Calculated properties

* Au1 Ir1 Pt1 Ti1 (#47): optB88-vdW density of states within about 0.2 eV of the Fermi energy 0.474 states/eV per atom, mean Fermi speed 2.648 10⁵ m/s
* As1 S2 Sc3 (#164): HSE06 density of states within about 0.2 eV of the Fermi energy 0.362 states/eV per atom
* Ni3 Y1 Zn2 (#191), constrained to the YNi3Cu2 lattice: PBEsol density of states within about 0.2 eV of the Fermi energy 0.529 states/eV per atom, largest on-site spin moment 0.000 μ_B
* hcp Ir (P63/mmc), +2.4% biaxial strain in the (11-20) plane: r2SCAN density of states within about 0.2 eV of the Fermi energy 1.202 states/eV per atom, mean Fermi speed 5.344 10⁵ m/s, E(ε) − E(0) 34.93 meV atom⁻¹, average in-plane stress (tensile positive) 15.69 GPa